DFT results

Task: estimate the ωB97X-D3(BJ) result for gaseous W(CO)5(PMe3)⁻ (doublet, anion of: pentacarbonyl(trimethylphosphine)tungsten) (remark: more diffuse functions might bind the anion more).
Answer: highest Hirshfeld spin population on one carbonyl ligand 0.24 and Hirshfeld spin population on the trimethylphosphine ligand 0.12